Computed values

| Crystal | System | Functional | Remark | Distance from Bi to its nearest atom [Å] |
|---|---|---|---|---|
| an extra Bi atom in amorphous La2O3 | charge +2, mean over cells' lowest sites | r²SCAN | this method missed its lab check; a learned potential made the glass; an electronic state is unsure | 2.13 |